When Ni_Al (site 2 of 3) in Al6 Ga2 Sr1 in P4/mmm, tetragonal (1 in 24) is calculated with HSE06 (remark: doubtful), the density of states N(E) averaged over approximately EF ± 0.4 eV is 0.332 states/eV per atom. We ran PBEsol+SOC on Mg2LaPrPt2In6 in Pmm2 and found that its density of states N(E) averaged over approximately EF ± 0.4 eV is 0.723 states/eV per atom, its maximum site-projected spin moment is 2.087 μ_B and its maximum on-site orbital magnetic moment (absolute value) is 1.489 μ_B.